an intact Si-O bond near the interface of nitrided SiO2 on Si(001) (0.9 Å into the amorphous SiO2 from interface 1, total charge 0, reaction: among the atoms of Si-O + HF, a step that breaks F-H and forms Si-F and O-H) was studied in HISS (remark: one path at one site in one model; not checked against measurements), where its reaction energy equals 1.11 eV.